crystal  case  method  remark  log10 of that cell's dilute-gas permeability in mol/(m s Pa) at 25 °C  log10 of that cell's dilute-gas permeability in mol/(m s Pa) at 200 °C  log10 of that cell's dilute-gas permeability in mol/(m s Pa) at 400 °C  log10 of that cell's dilute-gas permeability in mol/(m s Pa) at 900 °C
borosilicate glass with an atomic ratio B:Si = 4:15 (modeled as Si30B8O72)  one triplet O2 molecule, at one cell's bottleneck, in a ring of 8 Si, 2 B and 10 O atoms, centred 1.85 Å from the nearest atom of the undisturbed glass, closest contact O to O 2.44 Å  transition-state theory on r2SCAN+rVV10  not checked against measurements; the glass is a bond-switching model; the search can miss sites where the gas takes an electron or reacts; uncertain by an order of magnitude or more; a real film may be far more permeable  -28.8  -23.7  -21.0  -18.2